Calculated properties

r²SCAN with HSE06 band edges predicts that NiSb2 on 6H-SiC(000-1) (remark: this method failed its lab check) has an Ec − EF at the interface of 1.02 eV and an EF − Ev at the interface of 1.89 eV.
a dielectric-dependent hybrid + spin-orbit coupling predicts that the interface of BaTiO3 with KTaO3, coherently strained to (001)-oriented SrTiO3 has a VBO (BaTiO3 relative to KTaO3) of 0.541 eV, a calculated bandgap of BaTiO3 of 3.203 eV and a calculated bandgap of KTaO3 of 3.854 eV.
r2SCAN gives diamond(111) contacted by RuGa an interface energy per unit area of 3.00 J/m2.
r²SCAN+rVV10 with HSE06 band edges gives a Bi12GeO20(100)/Ca3VN3(100) junction a VBO (Bi12GeO20 relative to Ca3VN3) of -2.17 eV.